DFT results

r2SCAN on HSE06 geometries predicts that Al_Hf-Ti_Hf in ZrHfO₄ [Pc] (polar orthorhombic phase, Hf and Zr in alternate (001) planes, charge -2, spin 1/2, about C1 symmetry, nucleus: O with 2 Zr at 2.09 to 2.22 Å, 1 Al at 2.10 Å and 1 Ti at 2.12 Å, 2.12 Å from the atom with the most spin) (remark: the sign means little, as η is near 1) has a quadrupole coupling eQVzz/h of ¹⁷O of 0.81 MHz.
r2SCAN on HSE06 geometries predicts that C_O-Ca_Zr in baddeleyite (ZrO₂) (charge -1, spin 1/2, on the O site with 3 Zr at a mean 2.09 Å, about C1 symmetry, nucleus: O with 1 C at 1.44 Å and 3 Zr at 2.22 to 2.25 Å, 1.44 Å from the atom with the most spin) has a quadrupole coupling eQVzz/h of ¹⁷O of -6.87 MHz and a net spin on the atom (in its Voronoi cell) of 0.077 electrons.
DD-PBE0 on HSE06 geometries gives La_Hf-Liᵢ in monoclinic HfO₂ [P2₁/c] (charge +1, spin 1/2, about C1 symmetry, nucleus: O with 3 Hf at 2.03 to 2.13 Å, 2.74 Å from the atom with the most spin) (remark: the sign means little, as η is near 1) a quadrupole coupling eQVzz/h of ¹⁷O of 0.69 MHz.
r2SCAN on HSE06 geometries predicts that Ge_Al-Mg_Al in alpha-Al₂O₃ [R3̄c] (charge -1, spin 1/2, about C3 symmetry, nucleus: O with 4 Al at 1.83 to 2.00 Å, 4.22 Å from the atom with the most spin, mean of 3 alike) (remark: this charge is never the stable one) has a quadrupole coupling eQVzz/h of ¹⁷O of 2.08 MHz and a net spin on the atom (in its Voronoi cell) of 0.006 electrons.
r2SCAN on HSE06 geometries gives the N_O defect in tetragonal ZrSiO₄ [I4₁/amd] (charge +3, spin 1, about C1 symmetry, nucleus: O with 1 Si at 1.63 Å and 2 Zr at 2.17 to 2.23 Å, 2.95 Å from the atom with the most spin) (remark: this charge is never the stable one; a lower, rearranged state exists) a quadrupole coupling eQVzz/h of ¹⁷O of -2.29 MHz and a net spin on the atom (in its Voronoi cell) of 0.016 electrons.
r2SCAN on HSE06 geometries predicts that C on O's site next to interstitial K in alpha-quartz SiO2 [P3221] (charge +1, spin 1, about C1 symmetry, nucleus: O with 2 Si at 1.61 to 1.62 Å, 2.77 Å from the atom with the most spin) has a quadrupole coupling eQVzz/h of ¹⁷O of -4.92 MHz and a net spin on the atom (in its Voronoi cell) of 0.037 electrons.
r2SCAN on HSE06 geometries predicts that Si_Hf-Y_Hf in zircon-type HfSiO₄ (charge -2, spin 1/2, about C1 symmetry, nucleus: O with 2 Si at 1.65 to 1.75 Å and 1 Hf at 2.31 Å, 1.75 Å from the atom with the most spin) has a quadrupole coupling eQVzz/h of ¹⁷O of -4.72 MHz and a net spin on the atom (in its Voronoi cell) of 0.045 electrons.
r2SCAN on HSE06 geometries gives Al on In's site next to Zn on In's site in bixbyite In2O3 [Ia-3] (charge 0, spin 1/2, on the In site with 6 O at a mean 2.18 Å and the In site with 6 O at a mean 2.19 Å, about C1 symmetry, nucleus: O with 1 Al at 1.99 Å and 2 In at 2.24 to 2.35 Å, with the most spin) (remark: a lower, rearranged state exists) a quadrupole coupling eQVzz/h of ¹⁷O of -10.8 MHz and a net spin on the atom (in its Voronoi cell) of 0.704 electrons.